Simulation summary

Crystal & Space group & Case & Method & Result \\
\hline
tetragonal CdSnZn₂Te₄ & I4̄ & -1.5% strain applied along the [001] axis & HSE06 & calculated E_gap 0.89 eV \\
Cu3NbSe2Te2 & Cmm2 & - & HSE06 & calculated direct gap Eg,dir 2.210 eV \\
trigonal Ga₃Al₃P₂As₄ & P3m1 & - & r2SCAN+D3(BJ) & electron band mass 0.18 m_e \\
hexagonal La₂CuSi₃ & P6̄m2 & - & optB88-vdW & volume 21.8 Å^3/atom \\